DFT results

| formula | case | functional | remark | Zn 1s binding energy shift without final-state effects, relative to the Zn average in the defect-free film [eV] | initial-state ΔBE(Zn 1s) vs. the same atom without the defect [eV] |
|---|---|---|---|---|---|
| amorphous InGaZnO4 of low density (5.53 g/cm³) | Zn atom (bonded to 4 O; 3.56 Å from the defect) at interstitial H (charge -1; as H on metal; nearest metals Ga at 1.5 Å, Ga at 2.5 Å, Ga at 2.6 Å, Zn at 3.2 Å and Ga at 3.4 Å) | r2SCAN meta-GGA | not checked against measurements; a learned potential made the glass; usually not the lowest form at this charge; includes a lasting rearrangement of the glass; without the cell's charged background, about 0.2 eV higher per unit of positive charge; with the core hole its sign may differ | -0.25 | -0.29 |